Computed values

Formula  System  Theory  Remark  Result
bare W(110)  reaction [C6H5O3P]H* + Hf(NMe2)4 → [C6H5O3P]Hf(NMe2)3* + HNMe2 (Hf(NMe2)4 = tetrakis(dimethylamido)hafnium) at a full inhibitor layer of phenylphosphonic acid (bound by PhPO3H2 → PC6H6O3* + ½ H2; 2.0 per nm²), 1.48 nm² cell, gas at 10 Pa  transition-state theory on r2SCAN+rVV10  not checked against measurements; an upper limit; with estimated vibrations  log10 of the reactive uptake coefficient at 250 °C 0.0
amorphous SiO2 with 4.1 OH per nm², carrying the product of O-H* + CoCp(CO)2 → O-Co(CO)2* + CpH  H2 adsorbed, 1.45 nm² cell  rev-vdW-DF2//r2SCAN+rVV10  not checked against measurements; one patch of a glass that a learned potential made; the precursor's own reaction is doubtful; the slab has a lower form  molecular ΔE_ads (negative for binding) -0.03 eV